Simulation summary

crystal & symmetry & functional & cell volume per atom [A^3/atom] \\
\hline
Cu$_2$TaO$_3$ & P2/c, No. 13 & r²SCAN & 12.0 \\